crystal, system, functional, remark, absolute height of the 1st of 3 peaks in the oxygen K-edge absorption spectrum [Mb], cross section at the 2nd of 3 maxima in the O K-edge NEXAFS [Mb], σ_abs at the 3rd of 3 O K-edge peaks [Mb]
InGaZnO4 in the amorphous state, "O atom (neighbours Ga at 1.86 Å (which has 4 O), Ga at 1.92 Å (5 O), Zn at 2.20 Å (5 O), In at 2.22 Å (6 O)), quenched sample no. 3, free of defects, convolved with a 1 eV broadening function, energies calibrated on the observed peak of ZnO", r2SCAN with a full core hole, not checked against measurements; a learned potential made the glass, 1.44, 0.95, 0.44